the aqueous oxidation of the Si-Si bond of SiH(SiH3)F-SiH3 (a cluster model of silicon) by HO2⁻, 3 further explicit waters, etchant at 1 mol/L, multistep oxidation / DLPNO-CCSD(T)/CBS//B3LYP-D4 plus ωB97M-V/SMD solvation (remark: this method missed its lab check; the change with temperature is unreliable; rough, as its top isn't a saddle) / log₁₀(k_TST/s⁻¹) per bond (80 °C, [etchant] = 1 M): 7.5